Simulation summary

Compound; Symmetry; Functional; Remark; Calculated electronic band gap [eV]
Ba4Ru3PoO12; C2/m; r²SCAN; -; 0.42
K3PrAc2Se6; C2/m; HSE06; 4f levels left out; 3.04
AgBiBr4; P2/m; HSE06; -; 2.42
BiAuOTe; P4/nmm; r²SCAN; -; 0.25
CaLaBiFeO6; Pc; HSE06; -; 0.13
MgZrPd2Al2; P-3m1; r²SCAN; -; 0.00
Ag5VS4Cl2; Amm2; r²SCAN; -; 0.66
Cs4ZnSb2; R-3m; HSE06; -; 1.54